Zn at the Σ5 (310)[001] symmetric tilt grain boundary in bcc W, substituting for W, 3.15 solute atoms per nm²
functional: PBEsol + Landauer transport
remark: the same calculation in r2SCAN missed its lab check on pure metals' clean boundaries; may not be converged
ΔRA relative to the clean boundary: 0.4 fΩ m²
resistance-area product: 1.43 fΩ m²
R̄: 57.7 %
Landauer conductance per unit area: 0.4031 ×10¹⁵ S/m²

Co_Al at the Σ5(210)[001] STGB in NiAl (CsCl structure), with 1.36 solute atoms per square nanometre
functional: r2SCAN + Landauer transport
remark: this method missed its lab check on pure metals' clean boundaries; what a magnetic solute adds depends strongly on the functional; the functionals differ on the solute's moment; may not be converged
ΔRA relative to the clean boundary: 0.071 fΩ m²
resistance-area product: 0.889 fΩ m²
R̄: 47.5 %
Landauer conductance per unit area: 0.5345 ×10¹⁵ S/m²

Cl substituting for Si at the (101) twin boundary in C54 TiSi2, 2.49 solute atoms per nm², with a the shortest axis and c the longest
functional: LAK + Landauer transport
remark: the same calculation in r2SCAN missed its lab check on pure metals' clean boundaries; the solute hardly binds there; the solute's site lies off the boundary plane; may not be converged
ΔRA relative to the clean boundary: 0.203 fΩ m²
resistance-area product: 1.17 fΩ m²
R̄: 43.1 %
Landauer conductance per unit area: 0.3687 ×10¹⁵ S/m²

Mn occupying the Al sublattice at the Σ9 (221)[1-10] symmetric tilt boundary of CsCl-structured RuAl, with 3.75 solute atoms per square nanometre
functional: LDA + Landauer transport
remark: the same calculation in r2SCAN missed its lab check on pure metals' clean boundaries; the solute hardly binds there; the solute's site lies off the boundary plane; what a magnetic solute adds depends strongly on the functional; may not be converged
ΔRA relative to the clean boundary: 0.309 fΩ m²
resistance-area product: 1.13 fΩ m²
R̄: 60.8 %
Landauer conductance per unit area: 0.5404 ×10¹⁵ S/m²

N at the Σ5(001) twist GB in fcc Rh, interstitially segregated, 1.38 solute atoms per square nanometre
functional: r2SCAN + Landauer transport
remark: this method missed its lab check on pure metals' clean boundaries; may not be converged
ΔRA relative to the clean boundary: 0.010 fΩ m²

W substituting for Al at the Σ3 (112)[1-10] symmetric tilt grain boundary in L12 Al3Sc, 1.22 solute atoms per nm²
functional: r2SCAN + Landauer transport
remark: this method missed its lab check on pure metals' clean boundaries; may not be converged
ΔRA relative to the clean boundary: 0.020 fΩ m²
resistance-area product: 1.79 fΩ m²
R̄: 50.2 %
Landauer conductance per unit area: 0.2797 ×10¹⁵ S/m²

substitutional Ti (Ni site) at the (101) twin boundary of NiSi in the MnP structure, with 0.99 solute atoms per square nanometre
functional: PBEsol + Landauer transport
remark: the same calculation in r2SCAN missed its lab check on pure metals' clean boundaries; a lower structure may exist; may not be converged
ΔRA relative to the clean boundary: 0.030 fΩ m²
resistance-area product: 1.63 fΩ m²
R̄: 50.8 %
Landauer conductance per unit area: 0.3110 ×10¹⁵ S/m²

ruthenium at a Σ5 coincidence-site-lattice symmetric tilt boundary in fcc Ir, (310) plane and [001] tilt axis, sitting substitutionally on Ir positions, solute excess counted as 4.28 solute atoms per nm²
functional: PBEsol with spin–orbit coupling + Landauer transport
remark: the same calculation in r2SCAN missed its lab check on pure metals' clean boundaries; may not be converged
ΔRA relative to the clean boundary: 0.038 fΩ m²
resistance-area product: 0.863 fΩ m²
R̄: 62.7 %
Landauer conductance per unit area: 0.7265 ×10¹⁵ S/m²

bcc Mo Σ9 (221)[1-10] symmetrical tilt grain boundary containing Sc, sitting substitutionally on Mo positions, solute excess counted as 3.36 solute atoms per nm²
functional: r2SCAN + Landauer transport
remark: this method missed its lab check on pure metals' clean boundaries; may not be converged
ΔRA relative to the clean boundary: 0.147 fΩ m²
resistance-area product: 1.04 fΩ m²
R̄: 55.5 %
Landauer conductance per unit area: 0.5329 ×10¹⁵ S/m²

W at the Σ7(321)[-111] symmetric tilt GB in fcc Cu, sitting substitutionally on Cu positions, solute excess counted as 4.18 solute atoms per nm²
functional: r2SCAN + Landauer transport
remark: this method missed its lab check on pure metals' clean boundaries; may not be converged
ΔRA relative to the clean boundary: 0.777 fΩ m²
resistance-area product: 0.933 fΩ m²
R̄: 51.7 %
Landauer conductance per unit area: 0.5536 ×10¹⁵ S/m²

S substituting for Cu at the Σ5 (310)[001] symmetric tilt grain boundary in θ-CuAl2, 1.1 solute atoms per nm²
functional: LAK + Landauer transport
remark: the same calculation in r2SCAN missed its lab check on pure metals' clean boundaries; may include another fault beside the boundary; may not be converged
ΔRA relative to the clean boundary: 0.18 fΩ m²
resistance-area product: 0.704 fΩ m²
R̄: 39.0 %
Landauer conductance per unit area: 0.5544 ×10¹⁵ S/m²

Ru substituted on the Co site at the CoSi2 (fluorite) Σ3 (112)[1-10] symmetric tilt boundary, with 0.96 solute atoms per square nanometre
functional: LAK + Landauer transport
remark: the same calculation in r2SCAN missed its lab check on pure metals' clean boundaries; may not be converged
ΔRA relative to the clean boundary: 0.14 fΩ m²
resistance-area product: 1.94 fΩ m²
R̄: 61.0 %
Landauer conductance per unit area: 0.3144 ×10¹⁵ S/m²

Zn at the (11-24)[1-100] symmetric tilt grain boundary in hcp Ru, substituting for Ru, 1.55 solute atoms per nm²
functional: PBEsol + Landauer transport
remark: the same calculation in r2SCAN missed its lab check on pure metals' clean boundaries; may not be converged
ΔRA relative to the clean boundary: -0.062 fΩ m²
resistance-area product: 0.680 fΩ m²
R̄: 54.4 %
Landauer conductance per unit area: 0.8003 ×10¹⁵ S/m²

Cu at the Σ5(001) twist GB in fcc Al, sitting substitutionally on Al positions, solute excess counted as 2.51 solute atoms per nm²
functional: LAK + Landauer transport
remark: the same calculation in r2SCAN missed its lab check on pure metals' clean boundaries; the solute changed the boundary's structure; may not be converged
ΔRA relative to the clean boundary: -0.002 fΩ m²
resistance-area product: 0.300 fΩ m²
R̄: 30.1 %
Landauer conductance per unit area: 1.004 ×10¹⁵ S/m²